Formula, Symmetry, Case, Theory, Remark, Result
Cu2Al3, #164, -0.8% isotropic strain within the (0001) plane, PET-OMat-S (machine-learned potential), without LO-TO splitting, maximum zone-center phonon frequency (no LO-TO splitting) 345 cm^-1
CsCdI2Br, #69, -, MACE-MPA-0 (machine-learned potential), -, highest zone-center phonon frequency of the computed cell 127.6 cm^-1; ΔE relative to the Pmmm configuration 5.200 meV per atom
SrCaTiFeO6, #216, -, PET-OMat-S (machine-learned potential), without LO-TO splitting, maximum zone-center phonon frequency (no LO-TO splitting) 787 cm^-1
V4Co2O9F3, #5, -, r2SCAN, -, largest on-site spin moment 2.620 Bohr magnetons